At the DFT-HSE06 level, trigonal V$_4$Ca$_7$LiO$_{12}$ (P3m1) shows a theoretical energy band gap of 1.59 eV.
At the DD-RSH-CAM with spin-orbit coupling level, monoclinic Al$_2$Cu$_2$TeS$_3$ (C2) shows a theoretical smallest vertical gap relative to the band gap E$_g$, both from DD-RSH-CAM of 0.04 eV.
At the DFT-HSE06 level, tetragonal MgCs$_2$Br$_2$Cl$_2$ (I4/mmm) shows a theoretical energy band gap of 5.20 eV.
At the DFT-r2SCAN level, orthorhombic YSbB$_2$F$_{14}$ (C222$_1$) shows a cell volume per atom of 16.9 Å³ per atom.
According to r²SCAN, for its lowest face, orthorhombic Sc$_{37}$Si$_{30}$S$_7$ (Cmm2) has a specific surface energy of 0.38 J m-2 and a work function of 3.29 eV.
According to r²SCAN+rVV10, hexagonal IrPt$_2$RbSe$_6$ (P6$_3$/mcm) has an average surface energy of the equilibrium crystal shape of 0.46 J m-2, a fraction of the Wulff shape covered by the predominant {hkl} family of 55 %, a Wulff shape flatness of 2.82, an elongation of the Wulff shape of 1, an equilibrium morphology sphericity of 0.77 and a formation energy ΔE$_f$ for a 5 nm crystallite of -0.463 eV atom⁻¹.
According to r²SCAN+rVV10, LiNbSeS (R3m) has a modulus of rigidity of 55 GPa and a modulus of elasticity in tension of 134 GPa.
According to HSE06+D3, Cs3Li2CuTe3 (Pmmn) has a formation enthalpy of -1.07 eV atom⁻¹.
According to RPBE, orthorhombic ordered Pd$_2$In$_{0.5}$Al$_{0.5}$ (Pmc2$_1$) has a DFT-RPBE adsorption energy E$_{ads}$ of H of -0.14 eV.
At the r²SCAN+U level, rhombohedral MoTeO$_6$ (R$\bar{3}$) shows a formation enthalpy of -1.42 eV atom⁻¹.
According to DFT-r2SCAN, tetragonal Al$_6$Y$_2$Ca (I4$_1$/amd) has a net magnetic moment μ of 0.00 Bohr magnetons per atom.
According to r²SCAN+rVV10, monoclinic HfSrSiO$_5$ (C2/c) has a net magnetic moment μ of 0.00 Bohr magnetons per atom.